Calculations on Pb₃Hg₂Zn₃S₈ (P3m1, trigonal) with HSE06 yield a calculated band gap of 1.25 eV.